[HSE06] cubic indium(III) oxide, Cd_{In} defect, charge +1, spin 1, on the In site with 6 O at a mean 2.19 Å, about C2 symmetry, nucleus: In with 6 O at 2.13 to 2.19 Å, 2.19 Å from the atom with the most spin, mean of 2 alike (remark: a lower, rearranged state exists; the isotropic part lacks core polarization): principal ¹¹⁵In hyperfine value (smallest in size) = -70.0 MHz, principal ¹¹⁵In hyperfine value (middle in size) = -70.5 MHz, principal ¹¹⁵In hyperfine value (largest in size) = -74.4 MHz